Calculated properties

compound & case & method & remark & Bader charge transfer from defect to electrode, in electrons gained by the electrode & Bader charge on Al [e] \\
\hline
Al at Hf's lattice site in an m-HfO₂(010) stack between TiN(001) electrodes, excess O 7.5 nm⁻² & 3.4 angstrom from the electrode's outer atomic plane at interface no. 1, inside monoclinic HfO₂, bonding partners 7 O, 9.4×10¹³ per square centimetre & HSE06 & one site in one model; the defect moves or rebonds away from this site & -0.34 & 2.59 \\